DFT results

compound; case; functional; remark; energy relative to 4 perovskite SrZrO3 + 1 rock-salt SrO [meV per formula unit]
Ruddlesden-Popper form of Sr5Zr4O13; stress-free; HSE06 on r2SCAN+rVV10 geometries; not checked against measurements; 55.1